When SnPb₂Cd₂S₅ (space group #8) is calculated with HSE06 (remark: doubtful: the cell and its end members may not have kept one structure), the formation energy referenced to the C2/m phases of Pb₃Cd₂S₅ and Sn₃Cd₂S₅ is -6.729 meV atom⁻¹.